Formula  Symmetry  Method  Result
orthorhombic Ca₂Ni₃Al₉  Cmcm, no. 63  DFT-r2SCAN  interband ε2 (3 eV) 21; interband ε2 (5 eV) 7.0
La2ScMg5  I4/mmm  DFT-r2SCAN  interband ε2 (3 eV) 7.2; interband ε2 (5 eV) 4.7
monoclinic Y₄CAsSe₂  P2/m, no. 10  DFT-r2SCAN  interband ε2 (0.5 eV) 2.9; interband ε2 (0.75 eV) 2.3; interband ε2 (1 eV) 0.95; interband ε2 (1.25 eV) 0.61; interband ε2 (1.5 eV) 0.63; interband ε2 (2 eV) 4.9
orthorhombic Y₂B₄C  Immm, no. 71  DFT-r2SCAN  interband ε2 (3 eV) 8.3; interband ε2 (5 eV) 6.2
tetragonal CuAuGa₄  P4/mmm, no. 123  DFT-r2SCAN  interband ε2 (0.5 eV) 64; interband ε2 (0.75 eV) 62; interband ε2 (1 eV) 54; interband ε2 (1.25 eV) 28; interband ε2 (1.5 eV) 20; interband ε2 (2 eV) 25
tetragonal NdCoSi₃  I4mm, no. 107  DFT-r2SCAN  interband ε2 (0.5 eV) 41; interband ε2 (0.75 eV) 32; interband ε2 (1 eV) 22; interband ε2 (1.25 eV) 27; interband ε2 (1.5 eV) 36; interband ε2 (2 eV) 25
tetragonal SrScPt₂Cu  I4̄m2, no. 119  DFT-r2SCAN  interband ε2 (0.5 eV) 51; interband ε2 (0.75 eV) 33; interband ε2 (1 eV) 23; interband ε2 (1.25 eV) 17; interband ε2 (1.5 eV) 21; interband ε2 (2 eV) 14
MgNi2RhB  P4/mmm  DFT-r2SCAN  interband ε2 (0.5 eV) 36; interband ε2 (0.75 eV) 45; interband ε2 (1 eV) 52; interband ε2 (1.25 eV) 49; interband ε2 (1.5 eV) 43; interband ε2 (2 eV) 19
tetragonal Hf₃TiRh₄  P4/mmm, no. 123  DFT-r2SCAN  interband ε2 (0.5 eV) 117; interband ε2 (0.75 eV) 37; interband ε2 (1 eV) 19; interband ε2 (1.25 eV) 14; interband ε2 (1.5 eV) 12; interband ε2 (2 eV) 9.7
orthorhombic MoSi  Pnma, no. 62  DFT-r2SCAN  interband ε2 (3 eV) 17; interband ε2 (5 eV) 12
hexagonal Ca₂Pd₆P₃  P6̄2m, no. 189  DFT-r2SCAN  interband ε2 (3 eV) 12; interband ε2 (5 eV) 4.6
monoclinic Mg₃IrZn₂  P2/m, no. 10  DFT-r2SCAN  interband ε2 (0.5 eV) 49; interband ε2 (0.75 eV) 51; interband ε2 (1 eV) 46; interband ε2 (1.25 eV) 44; interband ε2 (1.5 eV) 33; interband ε2 (2 eV) 23